Simulation summary

Ni<sub>3</sub>ZnSi<sub>2</sub> (space group P6/mmm, No. 191), Pd<sub>Ni</sub> center, 1 in 18 by optPBE-vdW -> density of electronic states g(E) within roughly 0.4 eV on either side of the Fermi level 0.419 states/eV per atom
Sr3AgIn (space group Cmcm), (001) surface, 8.5 Å film by HSE06 -> vacuum work function 2.95 eV
Ni<sub>5</sub>Ga<sub>4</sub>Al (space group P4/mmm, No. 123) by PBEsol -> density of electronic states g(E) within roughly 0.2 eV on either side of the Fermi level 0.410 states/eV per atom
rubidium pentafluoroantimonate(III) (space group Cmcm, No. 63) by r2SCAN -> computed max. energy gap near E<sub>F</sub> 5.334 eV, computed HOMO-LUMO energy gap ΔE<sub>HL</sub> 5.334 eV
K2HF (space group R-3m), (10-10) surface, 6.7 Å film by LDA -> ionization potential (IP) 3.25 eV
Ta2Ni5 (space group Ibam), (010) surface, 10.9 Å film by PET-OMat-S (machine-learned potential) -> surface formation energy 2.32 J/m2
Ti<sub>2</sub>NbAl<sub>5</sub>(100) surface (space group I4/mmm, No. 139), 5.9 Å film by PBEsol -> density of electronic states g(E) within roughly 0.2 eV on either side of the Fermi level 0.722 states/eV per atom
NiAu<sub>8</sub>(001) surface (space group I4/mmm, No. 139), 4.0 Å film by PBEsol (remark: doubtful) -> density of electronic states g(E) within roughly 0.2 eV on either side of the Fermi level 0.588 states/eV per atom